Computed values

non-crystalline SiO2 carrying 4.1 OH per nm² of surface, C atom (in C6H16N, which has no bond to the surface; bonded to 2 H, N and C; one of 3 alike) of reacted NEt3 (turned into C6H16N (with H from the slab, with no bond to the surface)), at a coverage of 0.69/nm² by HSE06 ΔSCF on r2SCAN+rVV10 geometries (remark: not checked against measurements; one small patch, and a learned potential made the glass; the surface is metastable, as it has a lower form; other products may be lower) -> core-level C 1s binding-energy shift (relative to C bonded to 2 H, N and C in gaseous NEt3) 0.78 eV
monoclinic hafnium oxide in P2_1/c, No. 14, nearest-neighbor C_O–C_O pair, charge -2, on the O site with 4 Hf at 2.14 to 2.25 Å and the O site with 3 Hf at 2.04 to 2.14 Å, atom: C with 1 C at 1.55 Å and 4 Hf at 2.10 to 2.72 Å, part of the defect by r2SCAN ΔSCF (remark: such values missed their lab check) -> C 1s core-level shift with respect to the carbon interstitial in the +4 charge state -10.79 eV, initial-state C 1s binding-energy shift with respect to the C interstitial with charge +4 -9.30 eV, final-state contribution to the C 1s core-level shift relative to interstitial C in charge state +4 -1.49 eV
bare Ru(0001), C atom (bonded to O and 2 C, and to Ru of the surface; C-O 1.39 Å, C-C 1.47 to 1.52 Å, C-surface Ru 2.19 Å) of intact adsorbed hexafluoroacetylacetone (enol), coverage 0.99 per nm² by RPBE ΔSCF on r2SCAN+rVV10 geometries (remark: not checked against measurements) -> core-level C 1s binding-energy shift (relative to C bonded to O and 2 C in gaseous Hhfac, 1.23, 1.43 and 1.54 Å from its heavy neighbours, after adding the adsorbate-free surface's work function) -3.99 eV